DFT results

Task: estimate the TPSS result for a (0 1 0)-oriented surface of monoclinic NaAuI$_{3}$ (sodium gold iodide) (space group C2/m) (8.1 Å film).
Answer: calculated minimum direct band gap 1.156 eV

Task: estimate the PBEsol result for hexagonal Sc$_{2}$Co$_{3}$Ga intermetallic (space group P6$_{3}$/mmc).
Answer: unit-cell edge length a 4.970 angstrom, lattice constant c 7.616 angstrom, theoretical density 6.858 g/cm^3, average nearest-neighbor distance 2.507 angstrom and average distance between Ga and its 6 nearest neighbours 2.425 angstrom

Q: What does HSE06 give for a (11$\bar{2}$0)-oriented surface of trigonal Mg$_{2}$CdZnO$_{4}$ (magnesium cadmium zinc oxide) (space group P3m1) (8.3 Å film)?
A: The VBM depth below vacuum is 6.35 eV.

Q: What does vdW-DF-C09 give for a neutral Ir-on-Cu antisite defect in tetragonal Ir$_{2}$CuZn$_{5}$ intermetallic (space group I4/mmm) (32-atom cell, from the pure elements) (remark: doubtful: it includes the strain energy of another functional's geometry)?
A: The defect formation energy is 0.05 eV.

Task: estimate the BEEF-vdW result for a (1 0 1)-oriented surface of tetragonal Au$_{3}$AgCu$_{2}$ intermetallic (space group P4/mmm) (10.9 Å film).
Answer: vacuum work function 4.86 eV

Task: estimate the TASK result for monoclinic Fe$_{2}$Au$_{4}$Pd$_{3}$ intermetallic (space group C2/m).
Answer: net magnetization 0.84 μB/atom

Q: What does r2SCAN+rVV10 give for the (010) surface of HfCoSi (space group Pnma) (5.7 Å film)?
A: The DOS within ~0.2 eV of E$_{F}$ is 0.573 states/eV per atom.

Task: estimate the PBEsol result for a (1 0 0)-oriented surface of orthorhombic YPdAs (yttrium palladium arsenide) (space group Pnma) (13.9 Å film).
Answer: vacuum work function 2.59 eV

Task: estimate the BEEF-vdW result for substitutional Pb on the Al site (5-fold site) in orthorhombic LaPdAgAl$_{2}$ intermetallic (space group Cmme) (1 in 12).
Answer: DOS within ~0.4 eV of E$_{F}$ 0.665 states/eV per atom

Task: estimate the HSE06 result for Ca2Mg10AlGa3 (space group C2).
Answer: volume per atom 23.5 Å^3/atom

Q: What does r2SCAN give for Ru3CoNi2Al6 (space group Amm2) (remark: doubtful)?
A: The DOS within ~0.4 eV of E$_{F}$ is 0.402 states/eV per atom.

Task: estimate the PET-OMat-S (machine-learned potential) result for Ga substituting for Si (5-fold site) in La2Pt4SnSi3 (space group C222) (1 in 9).
Answer: ΔE$_{sub}$ 0.15 eV

Q: What does LDA give for the (110) surface of PtPd8As2 (space group C2/m) (11.5 Å film)?
A: The DOS within ~0.2 eV of E$_{F}$ is 0.675 states/eV per atom.

Q: What does AM05 give for substitutional Zn on the Cu site in orthorhombic BaCu$_{2}$Al$_{3}$ intermetallic (space group Cmcm) (1 in 8)?
A: The DOS within ~0.4 eV of E$_{F}$ is 0.280 states/eV per atom.

Task: estimate the r2SCAN-L result for neutral interstitial Ga in tetragonal Hf$_{2}$In$_{4}$Ga intermetallic (space group P4/mbm) (28-atom cell).
Answer: reflectivity at 589 nm 58.21 %, optical constant k at λ = 589 nm 3.651, refractive index at a wavelength of 193 nm 0.768 and optical constant k at λ = 193 nm 2.516

Task: estimate the PBEsol result for a (1 0 0)-oriented surface of tetragonal Sc$_{3}$SnO (scandium tin oxide) (space group P4/mbm) (6.2 Å film) (remark: doubtful: this method may have relaxed the cell to another structure than the given one).
Answer: specific surface energy 1.40 J/m²

Q: What does PBEsol+D3 give for a (0001)-oriented hexagonal Sn surface (space group P6$_{3}$/mmc) (15.1 Å film, hydrogen-capped)?
A: The vacuum work function is 4.31 eV.

Task: estimate the r2SCAN result for a (0 1 0)-oriented surface of orthorhombic TiRu$_{6}$Al$_{5}$ intermetallic (space group Cmmm) (19.0 Å film).
Answer: vacuum work function 4.72 eV

Q: What does LDA (VWN) give for a sheet of Nb2CSe2 (space group R-3m) (2 layers)?
A: The DOS within ~0.2 eV of E$_{F}$ is 0.237 states/eV per atom.

Q: What does LDA (VWN) give for a (1 0 0)-oriented surface of tetragonal LaIrAl$_{3}$ intermetallic (space group I4mm) (4.3 Å film)?
A: The DOS within ~0.2 eV of E$_{F}$ is 0.689 states/eV per atom.

Task: estimate the r2SCAN result for monoclinic MgBiS$_{2}$Br (space group C2/m).
Answer: effective mass of electrons 0.44 m0

Task: estimate the r2SCAN result for substitutional Sn on the Ga site in tetragonal GaPSe$_{4}$ (space group P$\bar{4}$2c) (1 in 4).
Answer: calculated max. energy gap near E$_{F}$ 0.671 eV and calculated E$_{gap}$ (HOMO-LUMO) 0.202 eV

Q: What does LDA give for a (0 1 0)-oriented orthorhombic In$_{2}$Ga$_{3}$AsSb$_{4}$ surface (space group Imm2) (6.6 Å film) (remark: doubtful)?
A: The vacuum work function is 4.64 eV.

Q: What does HISS give for BaIn3Bi (space group I4mm)?
A: The DOS within ~0.2 eV of E$_{F}$ is 0.319 states/eV per atom.